According to GGA-PBE, the (100) surface plane of D0a AlCu3 (4.2 Å thick) has a mean density of states in a window of roughly ±0.2 eV centred on E_F of 0.458 states/eV per atom.

At the BLYP level, a neutral missing Ta atom (VTa) in cubic potassium tantalate (Pm-3m) (calculated in a cell of 35 atoms) shows a total spin magnetic moment of the cell of 5.001 μB and a max. atomic spin moment m_s of 0.506 μB.

At the rSCAN level, zinc blende Si0.5Ge0.5 shows a mean atomic volume of 21.4 Å³ per atom.

At the GGA-PBEsol level, the (10-10) surface plane of hexagonal TaSiC2 (P63mc) (11.1 Å thick) shows a vacuum work function of 4.84 eV.

At the GGA-PBE level, the (110) surface plane of cubic zinc telluride (F-43m) (12.7 Å thick) shows an E_vac − E_CBM of 2.84 eV. When ZnTe (cubic, F-43m) is measured, the electron affinity is 3.5 eV.

According to GGA-PBEsol, the (010) surface of SnS (Pnma) (8.0 Å film) has an E_vac − E_VBM of 5.13 eV. Experimentally, SnS (Pnma) has an ionisation energy of 4.71 eV (single crystal, 300 K, XPS).

According to PBE+D3(BJ), Sn replacing Bi (SnBi) in orthorhombic BiSbS2I2 (Pmc21) (1/4 substitution) (remark: doubtful: the moment doesn't fit the electron count, so bands are partly filled on this k-mesh) has a total spin magnetic moment of the cell of 0.665 μB and a max. atomic spin moment m_s of 0.139 μB.

At the BLYP+D3 level, Cd replacing In (CdIn) in a sheet of ordered In0.5Ga0.5S0.5Se0.5 (1/9 substitution) (remark: doubtful) shows a total spin magnetic moment of the cell of 0.000 μB and a max. atomic spin moment m_s of 0.000 μB.

According to PET-OMAD-S (machine-learned potential), a free-standing 2D crystal of ordered GeTe0.25Se0.75 has an enthalpy of formation of -0.12 eV per atom.

According to GGA-PBEsol, the (100) surface plane of orthorhombic AlSc2N3 (Cmc21) (5.3 Å thick) has an E_vac − E_VBM of 2.92 eV.

According to PBE0@PBE, trigonal ordered K2.5Na0.5Sb (P3m1) has a calculated VBM–CBM gap of 1.43 eV.

According to DFT-LDA, trigonal MoYSe3 (P3m1) has a mean atomic volume of 25.3 Å³ per atom.